Simulation summary

SrCaPtCuAl₄ (Pm)
functional: r2SCAN+SOC
remark: doubtful: it includes the strain energy of another functional's geometry
mixing enthalpy with respect to Amm2 Sr₂PtCuAl₄ and Amm2 Ca₂PtCuAl₄: 9.378 meV/atom